DFT results

Sc3ZnO (No. 221) by vdW-DF3-opt2 => density of electronic states g(E) within roughly 0.4 eV on either side of the Fermi level 0.499 states/eV per atom
TaPt3S4Se4 (No. 156), neutral Pt vacancy (V_Pt) (site 1 of 3), 36-atom cell by r2SCAN+D3(BJ) => density of electronic states g(E) within roughly 0.4 eV on either side of the Fermi level 0.414 states/eV per atom
HfTi3C2N2 (No. 123), neutral C-on-N antisite (C_N) (next to 6 Ti), 32-atom cell by DFT-PBEsol => density of electronic states g(E) within roughly 0.4 eV on either side of the Fermi level 0.286 states/eV per atom
ZrPd6Bi (No. 123), neutral Pd-on-Bi antisite (Pd_Bi), 32-atom cell by DFT (LDA) => density of electronic states g(E) within roughly 0.4 eV on either side of the Fermi level 0.434 states/eV per atom
TiTa4Mo5 (No. 123), vanadium incorporated on the Ti sublattice, 1 in 4 by r2SCAN+SOC => density of electronic states g(E) within roughly 0.4 eV on either side of the Fermi level 0.887 states/eV per atom
Ta5WMo6 (No. 71), neutral Mo vacancy (V_Mo) (next to 7 Ta and 1 W), 24-atom cell by DFT-HSE06 => density of electronic states g(E) within roughly 0.4 eV on either side of the Fermi level 0.624 states/eV per atom
Hf3AlN (No. 63) by GAM => density of electronic states g(E) within roughly 0.4 eV on either side of the Fermi level 0.486 states/eV per atom
Zr5Co2Ga (No. 140), Al incorporated on the Ga sublattice (Al_Ga), 1 in 4 by r2SCAN+rVV10 => density of electronic states g(E) within roughly 0.4 eV on either side of the Fermi level 1.003 states/eV per atom
Mg3YLu3Co2 (No. 6) by optB88-vdW => density of electronic states g(E) within roughly 0.4 eV on either side of the Fermi level 0.868 states/eV per atom
Li10ZnAgCu2 (C2) by DFT-r2SCAN => density of electronic states g(E) within roughly 0.4 eV on either side of the Fermi level 0.336 states/eV per atom, alloy formation enthalpy from the Imm2 parent compounds Li5AgCu and Li5ZnCu -4.715 meV per atom
TaCo2B4 (Immm), neutral Ta vacancy, 35-atom cell by DFT-r2SCAN => density of electronic states g(E) within roughly 0.4 eV on either side of the Fermi level 0.405 states/eV per atom
HfTi2Ni2Si3 (Pm), neutral Ni vacancy (3-fold site), 32-atom cell by r2SCAN+rVV10 => density of electronic states g(E) within roughly 0.4 eV on either side of the Fermi level 0.752 states/eV per atom
Y2CoPtC (No. 123), Zn incorporated on the Co sublattice (Zn_Co), 1 in 6 by DFT-HSE06 => density of electronic states g(E) within roughly 0.4 eV on either side of the Fermi level 0.381 states/eV per atom
Sc3Ru2In3 (No. 157) by DFT-PBEsol => density of electronic states g(E) within roughly 0.4 eV on either side of the Fermi level 0.714 states/eV per atom
trigonal barium disilicide (No. 164), Ta incorporated on the Ba sublattice (Ta_Ba), 16.7% Ta by DFT-HSE06 => density of electronic states g(E) within roughly 0.4 eV on either side of the Fermi level 0.341 states/eV per atom
Ta7Se12 (C2/m) by MGGAC => density of electronic states g(E) within roughly 0.4 eV on either side of the Fermi level 0.469 states/eV per atom